crystal	symmetry	case	functional	isomer shift against Ir metal (Ir) [mm/s]
monoclinic Sr3IrZn3	#12	193Ir Mössbauer effect	r²SCAN	1.21